DFT results

formula; symmetry; functional; saturation magnetization [T]
CrMnO24P6Ti3; P1; r2SCAN+U; 0.19